{"formula": "Ga2AgMg", "sg": "C2/c, #15", "xc": "DFT-r2SCAN", "interband ε2 (3 eV)": 10, "interband ε2 (5 eV)": 2.3}
{"formula": "TeSe", "sg": "Pmmn, #59", "xc": "r2SCAN+rVV10", "interband ε2 (0.5 eV)": 32, "interband ε2 (0.75 eV)": 12, "interband ε2 (1 eV)": 5.6, "interband ε2 (1.25 eV)": 4.9, "interband ε2 (1.5 eV)": 5.0, "interband ε2 (2 eV)": 7.4}
{"formula": "BiAuCa", "sg": "P63mc, #186", "xc": "r2SCAN+rVV10", "interband ε2 (3 eV)": 20, "interband ε2 (5 eV)": 6.1}
{"formula": "Sn2AgCa", "sg": "P4/mmm, #123", "xc": "DFT-r2SCAN", "interband ε2 (3 eV)": 7.4, "interband ε2 (5 eV)": 4.7}
{"formula": "ZnCu2Ni", "sg": "C2/m, #12", "xc": "DFT-r2SCAN", "interband ε2 (3 eV)": 9.6, "interband ε2 (5 eV)": 7.9}
{"formula": "Mg3Ca5", "sg": "P4/mmm, #123", "xc": "DFT-r2SCAN", "interband ε2 (0.5 eV)": 43, "interband ε2 (0.75 eV)": 21, "interband ε2 (1 eV)": 19, "interband ε2 (1.25 eV)": 12, "interband ε2 (1.5 eV)": 7.4, "interband ε2 (2 eV)": 3.9}
{"formula": "CrAlAsO6", "sg": "P-31c, #163", "xc": "r2SCAN+U", "interband ε2 (3 eV)": 0.57, "interband ε2 (5 eV)": 3.1}
{"formula": "LaLiGe", "sg": "P-62m, #189", "xc": "DFT-r2SCAN", "interband ε2 (0.5 eV)": 9.7, "interband ε2 (0.75 eV)": 12, "interband ε2 (1 eV)": 8.2, "interband ε2 (1.25 eV)": 11, "interband ε2 (1.5 eV)": 14, "interband ε2 (2 eV)": 26}